First-principles data

Compound; Symmetry; Functional; Remark; Heat of formation [eV atom⁻¹]
Cd₂RbBO₃Cl₂; R32; MACE-MPA-0 (machine-learned potential); -; -1.82
ZnPbCdMgSe₄; I4̄; r²SCAN; -; -0.85
Pt₃Pd₃Ta₄; Cmmm; r2SCAN+SOC; -; -0.49
OsWV₄; Cmmm; RPA@r2SCAN; -; -0.27
D1a Ni₄Mo; -; HSE; -; 0.10
Ga₁₂RuFe₃; Amm2; GGA-PBEsol; -; -0.30
AlAu₂Ca; R3̄m; rev-vdW-DF2; doubtful: it includes the strain energy of another functional's geometry; -0.64
Rh₃Zr₂Si; R3̄m; HSE; doubtful: it includes the strain energy of another functional's geometry; -1.07
TaSrN₂; R3̄m; r²SCAN; -; -1.21
InY₃O; Pm3̄m; BEEF-vdW; -; -1.44
Ga₂InB₂As₅; R3m; PET-MAD-S 1.6 (machine-learned potential); -; -0.04
AgPd₃Ti₂; P4mm; DFT-LDA; -; -0.53
NaTl2AlF6; Fm-3m; BLYP; -; -2.95
Sc₂Ca₂O₅; C2/m; r2SCAN+D3(BJ); doubtful: it includes the strain energy of another functional's geometry; -3.58
WHfN; P31m; HSE; doubtful: it includes the strain energy of another functional's geometry; -0.76
Hf₃CN₂; Immm; GGA-PBEsol; -; -1.64